DFT results

Task: estimate the r2SCAN molecular dynamics result for one impact of a neutral 6.8 eV Xe atom on bare Pt(111) surface (impact at 45° to the surface normal on a slab at 0 K, incoming line at perpendicular distances of 0.88 and 1.29 Å from two uppermost Pt atoms) (remark: one trajectory, not a mean).
Answer: residual kinetic energy of the retained atoms when the run ends at 380 fs 1.64 eV, net potential energy gained by the end of the 380 fs simulation 1.17 eV and final energy loss to the surrounding solid through damping after 380 fs 0.77 eV